DFT results

Calculations on Ti3GeTe8 (P2) with r2SCAN meta-GGA (remark: doubtful: the cell and its end members may not have kept one structure) yield an energy relative to the composition-weighted average of GeTe2 and TiTe2 in their Pbcn forms of 27.49 meV/atom.